Formula; Space group; Theory; Result
yavapaiite-type BaGe(PO4)2; -; r2SCAN meta-GGA; "max. principal κ_L (300 K, BTE, r2SCAN) 5.15 W m⁻¹ K⁻¹; cutoff MFP giving half of the total lattice thermal conductivity at 300 K by the BTE with the r2SCAN meta-GGA 7.2 nm; direction-averaged phonon thermal conductivity of the isotopically pure crystal at 300 K from the Boltzmann transport equation with r2SCAN 3.50 W m⁻¹ K⁻¹; proportion of heat-carrying phonon scattering due to four-phonon interactions in an r2SCAN BTE calculation at 300 K 17 %"
AgI; P-6m2, #187; r2SCAN+D4; net magnetization 0.00 μB per atom